Computed values

At the r2SCAN+U level, tetragonal NiCeLa2O6 (#123) shows a largest site-resolved magnetic moment of 1.59 μB, a magnetization of 0.00 T and an energetic preference for ferromagnetism over the lowest-lying alternative ordering of -133 meV per magnetic atom. According to HSE06, tetragonal perovskite VPbO3 has a largest site-resolved magnetic moment of 0.70 μB, a magnetization of 0.00 T and an energetic preference for ferromagnetism over the lowest-lying alternative ordering of -15 meV per magnetic atom.